First-principles data

BrF2K3 in Immm, No. 71; HSE06+BSE; binding energy E_bind of the lowest momentum-direct exciton 1.273 eV; lowest bright exciton energy 4.687 eV; refractive index at 589 nm including excitonic effects 1.622
F2HNa3 in Immm, No. 71; PBEsol; electron band mass 0.71 m₀
Hf4GeC3 in Pm-3m; r2SCAN; density ρ 11.95 g cm⁻³; ⟨dNN⟩ 2.427 Å; a-axis lattice constant 4.854 Å; mean interatomic distance between carbon and its 6 nearest neighbouring atoms 2.427 Å; mean interatomic distance between germanium and its 6 nearest neighbouring atoms 2.427 Å
MoNb in Imma, No. 74; AM05; E_f -0.12 eV per atom
Zr2Pt2GaBi in I-42d; r2SCAN; electron band mass 0.84 m₀
tiemannite (mercury selenide), uniaxial strain ε = -1.5% along [111]; Stillinger-Weber (force field); strain energy 1.178 meV/atom; applied uniaxial stress (σ > 0 for tension) -0.885 GPa
Al2NP in Cm, No. 8; r2SCAN; electron band mass 0.41 m₀
NiSn2 in Fm-3m, No. 225; LDA; Debye temperature from elastic constants 257.8 K
Na4SSe in R-3m, No. 166; r2SCAN; E_f -1.28 eV per atom
InN6Sc2Y3 in P3m1, No. 156; PBEsol; incompressibility 183 GPa
BeSTeZn in Cm, No. 8; WC (remark: doubtful: it includes the strain energy of another functional's geometry); formation energy referenced to the Cm phases of BeZnS2 and BeZnTe2 57.19 meV/atom
Ba2O6RuSr in I4/m, No. 87, -1% biaxial strain parallel to (001); r2SCAN+D3(BJ) (remark: not the ground state); electronic DOS in a window of about ±0.2 eV centered on the Fermi energy 0.424 states/eV per atom; spin polarisation near the Fermi level 99.99 %; maximum site-projected spin moment 1.188 μB
BaCaTe2 in P6_3/mmc, No. 194; SCAN+rVV10; V/N 37.3 Å³/atom
CoGeLa in P4/nmm, No. 129; r2SCAN+rVV10; electronic DOS in a window of about ±0.4 eV centered on the Fermi energy 0.658 states/eV per atom; spin polarisation near the Fermi level -15.10 %; maximum site-projected spin moment 1.415 μB
K4O6SSe in P3m1, No. 156, -2% biaxial strain parallel to (0001); r2SCAN+D3(BJ); softest optical mode frequency at q = 0 (negative if unstable) -64.01 1/cm; mean electronic dielectric constant ε∞ 2.506; n_avg (long-wavelength limit, mean over directions) 1.583; signed birefringence (nε − nω) -0.042
Cr3Nb in Immm, No. 71, using the VCr3 cell parameters; r2SCAN; electronic DOS in a window of about ±0.2 eV centered on the Fermi energy 0.541 states/eV per atom; average band velocity magnitude at EF 5.866 10⁵ m/s